Computed values

When O-vacancy defect near the interface of an amorphous HfO₂ film on amorphous InGa₃Zn₂O₈ (at a depth of 6.3 Å in amorphous InGa₃Zn₂O₈ from interface 1, with 2 Ga and 1 In nearest neighbors) is calculated with HSE06 (remark: one site in one model; a metastable level; this method missed its lab check), the (+1/0) charge transition level above the a-InGa₃Zn₂O₈ VBM is 1.34 eV, the E_CBM(a-InGa₃Zn₂O₈) − ε(+1/0) is 1.52 eV, the (+1/0) charge transition level above the a-HfO₂ VBM is 0.96 eV and the E_CBM(a-HfO₂) − ε(+1/0) is 4.59 eV.

When O interstitial near the amorphous Al₂O₃/amorphous InGa₃Zn₂O₈ interface (1.2 Å into the amorphous Al2O3 from interface 2, bonded to 1 Ga + 1 O + 1 Zn at charge +2, bonded to 2 Al + 1 Zn at charge -2) is calculated with TASK (remark: one site in one model; a metastable level in HSE06; not converged with the cell's size; the same calculation in HSE06 missed its lab check), the (0/-1) charge transition level above the a-InGa₃Zn₂O₈ VBM is 1.31 eV.